{"formula": "α-Al₂O₃", "case": "iron at the aluminum position (FeAl), charge -2, spin 3/2, about C3 symmetry, nucleus: Al with 6 O at 1.77 to 2.03 Å, 3.1 Å from the atom with the most spin, mean of 3 alike", "xc": "HSE06", "remark": "the isotropic part lacks core polarization", "²⁷Al isotropic hyperfine coupling constant [MHz]": 0.67, "²⁷Al anisotropic hyperfine constant b (A∥ = a + 2b) [MHz]": 0.68}